{"formula": "AgZn₄Ga₄", "sg": "I4/mmm, No. 139", "xc": "r2SCAN", "CIELAB lightness L*": 94, "CIELAB a*": 0.00, "colour coordinate b*": -1, "C* (CIELAB color)": 1}
{"formula": "Hf₄ZrIn", "sg": "C2/m, No. 12", "xc": "r2SCAN", "CIELAB lightness L*": 79, "CIELAB a*": 0.00, "colour coordinate b*": 4, "C* (CIELAB color)": 4}
{"formula": "La2YIn9", "sg": "P4/mmm", "xc": "r2SCAN", "CIELAB lightness L*": 89, "CIELAB a*": -2, "colour coordinate b*": 4, "C* (CIELAB color)": 4}
{"formula": "Ca5Au2Ga2", "sg": "Cmce", "xc": "r2SCAN", "CIELAB lightness L*": 83, "CIELAB a*": -1, "colour coordinate b*": 0.00, "C* (CIELAB color)": 1}
{"formula": "YbPd3", "sg": "Pm-3m", "xc": "r2SCAN", "CIELAB lightness L*": 70, "CIELAB a*": -1, "colour coordinate b*": -10, "C* (CIELAB color)": 10}
{"formula": "CaNi₅Si₂", "sg": "Immm, No. 71", "xc": "r2SCAN", "CIELAB lightness L*": 82, "CIELAB a*": 1, "colour coordinate b*": 6, "C* (CIELAB color)": 6}
{"formula": "BaIn₂As₂", "sg": "P6₃/mmc, No. 194", "xc": "r²SCAN+rVV10", "CIELAB lightness L*": 71, "CIELAB a*": -1, "colour coordinate b*": -5, "C* (CIELAB color)": 5}
{"formula": "Y₆Ge₃SeS₂", "sg": "C2/m, No. 12", "xc": "r2SCAN", "CIELAB lightness L*": 65, "CIELAB a*": 2, "colour coordinate b*": 1, "C* (CIELAB color)": 2}
{"formula": "YIrSi2", "sg": "Immm", "xc": "r2SCAN", "CIELAB lightness L*": 72, "CIELAB a*": -2, "colour coordinate b*": 7, "C* (CIELAB color)": 7}
{"formula": "Hf2RhCu3", "sg": "P4mm", "xc": "r2SCAN", "CIELAB lightness L*": 73, "CIELAB a*": 3, "colour coordinate b*": -4, "C* (CIELAB color)": 6}
{"formula": "NbV₂Fe₃", "sg": "P4/mmm, No. 123", "xc": "r2SCAN", "CIELAB lightness L*": 76, "CIELAB a*": 3, "colour coordinate b*": -1, "C* (CIELAB color)": 4}
{"formula": "AuInGa₂", "sg": "P2₁/m, No. 11", "xc": "r2SCAN", "CIELAB lightness L*": 91, "CIELAB a*": 0.00, "colour coordinate b*": -1, "C* (CIELAB color)": 1}
{"formula": "SrPdZn2Al", "sg": "Imm2", "xc": "r2SCAN", "CIELAB lightness L*": 91, "CIELAB a*": -1, "colour coordinate b*": 6, "C* (CIELAB color)": 7}
{"formula": "Zn₂Ga", "sg": "Pnma, No. 62", "xc": "r2SCAN", "CIELAB lightness L*": 89, "CIELAB a*": -1, "colour coordinate b*": -3, "C* (CIELAB color)": 3}
{"formula": "Pt3Al2", "sg": "I4/mmm", "xc": "r2SCAN", "CIELAB lightness L*": 77, "CIELAB a*": 6, "colour coordinate b*": 12, "C* (CIELAB color)": 14}
{"formula": "CoAl₁₂", "sg": "Im3̄, No. 204", "xc": "r2SCAN", "CIELAB lightness L*": 90, "CIELAB a*": 1, "colour coordinate b*": 0.00, "C* (CIELAB color)": 1}